Sn3SiO8 (C2/m), +0.5% biaxial strain in the (001) plane | PBE | calculated energy band gap: 1.2 eV